Calculated properties

Ag1 Mo1 O3 (#221), neutral Vac_O defect by r2SCAN meta-GGA -> change in total supercell magnetisation on introducing a vacancy 0.00 Bohr magnetons